[r²SCAN+D3(BJ)+SOC] YScPt2Ag2 [Pm]: density of states within about 0.4 eV of the Fermi level = 0.459 states/eV per atom
[TM] Pd4Si [Fdd2, orthorhombic]: density of states within about 0.4 eV of the Fermi level = 0.488 states/eV per atom
[HSE06] Au5Ag [Amm2], neutral Ag vacancy, 36-atom cell: density of states within about 0.4 eV of the Fermi level = 0.264 states/eV per atom
[r2SCAN] NbMn4In [F-43m, cubic], In-site Ge, sublattice concentration 1/4: density of states within about 0.4 eV of the Fermi level = 0.942 states/eV per atom, spin polarisation near the Fermi level = -8.42 %, net spin moment of the cell = 31.57 μB, largest spin moment on one atom = 3.039 μB
[r2SCAN] ZrNbB2 [Amm2, orthorhombic], neutral vacant Zr site, supercell of 28 atoms: density of states within about 0.4 eV of the Fermi level = 0.420 states/eV per atom
[BEEF-vdW] Ta5WCN5 [Pm], neutral N vacancy (site 1 of 5), 24-atom cell: density of states within about 0.4 eV of the Fermi level = 0.245 states/eV per atom
[r²SCAN+SOC] BaZn2Ga6 [P4/mmm, tetragonal] (remark: doubtful): density of states within about 0.4 eV of the Fermi level = 0.328 states/eV per atom
[r2SCAN] Ir2Pt2Cu3 [P-1, triclinic]: density of states within about 0.4 eV of the Fermi level = 0.842 states/eV per atom
[PBEsol] Heusler ScAu2Al, Al-site Cd, sublattice concentration 1/8: density of states within about 0.4 eV of the Fermi level = 0.431 states/eV per atom
[optB88-vdW] LaPt4Zn [Cmmm, orthorhombic]: density of states within about 0.4 eV of the Fermi level = 0.431 states/eV per atom
[PBEsol] Nb3N2 [R-3c, rhombohedral], neutral interstitial H, supercell of 40 atoms: density of states within about 0.4 eV of the Fermi level = 0.460 states/eV per atom
[GFN1-xTB (tight binding)] Pt3TeS2Se3 [P3m1, trigonal], neutral vacant Pt site (next to 3 Se and 3 Te), supercell of 36 atoms: density of states within about 0.4 eV of the Fermi level = 0.301 states/eV per atom
[SG4] SrLa2Ag2Al7 [C2/m, monoclinic], Ag-site In, sublattice concentration 1/6: density of states within about 0.4 eV of the Fermi level = 0.404 states/eV per atom
[PBEsol] orthorhombic RuB2: density of states within about 0.4 eV of the Fermi level = 0.256 states/eV per atom
[r²SCAN+rVV10] ScIr6Si4 [P-6m2], neutral Ir vacancy (4-fold site), 33-atom cell: density of states within about 0.4 eV of the Fermi level = 0.317 states/eV per atom
[vdW-DF-cx] Ti3Rh2In3 [P-62m, hexagonal]: density of states within about 0.4 eV of the Fermi level = 0.677 states/eV per atom